Computed values

| crystal | space group | system | method | remark | substitutional energy [eV] |
|---|---|---|---|---|---|
| La2Pt3As | Fmmm | Bi_As defect, 1-in-6 replacement | PBEsol | - | 1.50 |
| TaNbMo2S8 | Pmm2 | Fe_Nb defect, 1-in-4 replacement | r2SCAN+D3(BJ) | - | 2.10 |
| cubic BaZrO3 | - | Mg_Ba defect, 1-in-8 replacement | BEEF-vdW | doubtful: it includes the strain energy of another functional's geometry | 2.65 |
| SrCu2GeSe4 | Ama2 | Bi_Ge defect, 1-in-4 replacement | PBEsol | - | 1.00 |
| LaCoBN | P4/nmm | C_B defect, 1-in-8 replacement | HSE06 | - | 1.00 |
| Ca2Ga2O5 | Ima2 | P substituting for O (6-fold site), 1 in 20 | LDA | doubtful: it includes the strain energy of another functional's geometry | 7.67 |
| Sb4O5Cl2 | P21/c | Se_Cl defect, 1-in-8 replacement | r2SCAN+D3(BJ) | doubtful: it includes the strain energy of another functional's geometry | 2.50 |
| Hf6CoP2 | P31m | Mo substituting for Hf (14-fold site), 1 in 18 | PET-OMAD-S (machine-learned potential) | - | 0.40 |
| Sr2SnO4 | P42/ncm | Fe_Sn defect, 1-in-4 replacement | HSE06 | - | 1.55 |
| eta2-AlCu | C2/m | Bi substituting for Al (next to 5 Al and 6 Cu), 1 in 15 | PET-MAD-S 1.6 (machine-learned potential) | - | 1.88 |
| NbAu2 | P6/mmm | Li substituting for Au, 1 in 18 | HSE06 | - | -0.26 |
| NaCl-type InP | - | Ag_In defect, 1-in-16 replacement | r²SCAN | - | 1.10 |
| Hf2CrSi2 | P4/mbm | W_Cr defect, 1-in-6 replacement | HSE06 | - | -1.30 |
| AuTlSb | Pna21 | Pb_Tl defect (site 2 of 2), 1-in-8 replacement | r2SCAN+SOC | doubtful: it includes the strain energy of another functional's geometry | 0.23 |
| CrB4 | Immm | P_B defect, 1-in-24 replacement | LDA | doubtful: it includes the strain energy of another functional's geometry | 1.52 |
| Nb3Rh | Pm-3n | Sc_Nb defect, 1-in-24 replacement | r2SCAN+SOC | doubtful: it includes the strain energy of another functional's geometry | 0.08 |
| SrLa2S2F4 | I4/mmm | Te_S defect, 1-in-8 replacement | PBEsol | - | 1.94 |
| W2S2SeTe | P3m1 | As substituting for Te (site 2 of 2), 1 in 6 | r2SCAN+rVV10 | - | 0.18 |
| BaSb | P-62m | K_Ba defect (site 2 of 2), 1-in-18 replacement | HSE06 | doubtful: it includes the strain energy of another functional's geometry | 2.14 |
| InAl4PAs4 | Cm | Si_P defect, 1-in-5 replacement | PBEsol | - | 2.15 |
| As2Se3 | C2/m | Ti substituting for As (3-fold site), 1 in 12 | rVV10 | doubtful | -1.82 |
| La3Pt2In3 | P-62m | Ca_La defect, 1-in-9 replacement | HSE06 | - | 0.68 |
| Ag4Al5 | C2/m | Pb_Ag defect (next to 5 Ag and 7 Al), 1-in-12 replacement | r²SCAN | doubtful | 1.12 |
| La9In3O2 | P-3m1 | Sc substituting for In (site 2 of 2), 1 in 6 | r²SCAN | - | 1.93 |
| Pb2STe | Pmc21 | Bi_Pb defect (6-fold site), 1-in-16 replacement | MS0 | doubtful: it includes the strain energy of another functional's geometry | 1.04 |
| Ga2S2Te | I41md | Hf_Ga defect, 1-in-16 replacement | LDA | doubtful: it includes the strain energy of another functional's geometry | 0.24 |
| Sc5SeS5 | P-1 | Al_Sc defect (site 2 of 3), 1-in-15 replacement | BEEF-vdW | doubtful: it includes the strain energy of another functional's geometry | 3.14 |
| Ba2WO5 | Pnma | Ti_W defect, 1-in-4 replacement | PBEsol | - | 2.14 |
| cubic Na3PSe4 | I-43m | Sb substituting for Se, 1 in 16 | HSE06 | - | 2.46 |
| Ba2RhBiN | P4/mmm | O_N defect, 1-in-6 replacement | HSE06 | - | -2.65 |
| A15 Nb3Sn | Pm-3n | Li_Nb defect, 1-in-24 replacement | r²SCAN | - | 0.52 |
| In6GaP4As3 | Cm | Ge_As defect (next to 4 In), 1-in-9 replacement | r²SCAN | - | 1.49 |